| Compound | Symmetry | System | Theory | Remark | Result |
|---|---|---|---|---|---|
| monoclinic ZrO2 | P21/c | Ru on Zr's site, net spin 0 μB at charge -2 and 1 μB at charge -3 | r2SCAN meta-GGA | one charge is never the lowest (negative U); one charge would lose its carrier to a band; this method missed its lab check | transition level above valence band (-2/-3) 4.18 eV; transition level below conduction band (-2/-3) -0.02 eV |
| scandium adatom on a free-standing trigonal-prismatic (2H) WSe$_{2}$ monolayer | - | - | HSE06 hybrid DFT | such values missed their lab check | transition level above valence band (+2/+1) 0.23 eV; transition level below conduction band (+2/+1) 1.85 eV; transition level relative to the vacuum level (+2/+1) -5.25 eV |